Calculated properties

orthorhombic bismuth scandium selenide BiScSe₃ (space group Pnma, #62) was studied in r2SCAN+rVV10, where its formation energy from the elements equals -1.19 eV/atom.
Within r2SCAN+U, LiNiNbO4 (space group P4322) is found to have a formation energy from the elements of -2.37 eV/atom.
orthorhombic potassium lithium oxide KLiO (space group Cmce, #64) was studied in r²SCAN, where its formation energy from the elements equals -1.57 eV/atom.
Within r²SCAN, tetragonal Sc-Hf-Ir compound Sc₃HfIr₄ (space group P4/mmm, #123) is found to have a formation energy from the elements of -1.09 eV/atom.
Within r²SCAN, rhombohedral strontium lead nickel oxide Sr₃PbNiO₆ (space group R3̄c, #167) is found to have a formation energy from the elements of -2.21 eV/atom.
Within r2SCANh, triclinic AlTi₈Nb₈Sb₇O₄₈ (space group P1, #1) is found to have a formation energy from the elements of -2.69 eV/atom.
Within r²SCAN, CaFe2O4-type BaLa₂O₄ is found to have a formation energy from the elements of -3.44 eV/atom.
Within r2SCAN+rVV10, cubic nickel selenide Ni₅Se₈ (space group F4̄3m, #216) is found to have a formation energy from the elements of -0.34 eV/atom.